First-principles data

[PBEsol] tetragonal Zr2Si (zirconium silicide) in I4/mcm, tetragonal, random distribution of zirconium vacancies, 9% of Zr sites or 6.2 defects per 100 total sites, initial magnetic moments parallel (remark: from only one cell; not fully relaxed; relaxed without spin): d_min(Si–Si) = 2.55 angstrom, minimum interatomic distance r_min for Si-Zr pairs = 2.68 angstrom, d_min(Zr–Zr) = 2.87 angstrom
[PBEsol] orthorhombic TiSi (titanium silicide) in Pnma, orthorhombic, randomly distributed substitutional Ti on Si sites, 12% of Si sites or 6.2 defects per 100 total sites, initial magnetic moments parallel (remark: relaxed without spin): d_min(Si–Si) = 2.34 angstrom, minimum interatomic distance r_min for Si-Ti pairs = 2.40 angstrom, d_min(Ti–Ti) = 2.43 angstrom